DFT results

LuY$_2$Fe$_3$Co$_6$ intermetallic [No. 166]; r²SCAN (remark: doubtful: the cell and its end members may not have kept one structure); E$_{mix}$ (ref. LuY$_2$Fe$_9$ and LuY$_2$Co$_9$, both R$\bar{3}$m): -62.98 meV atom⁻¹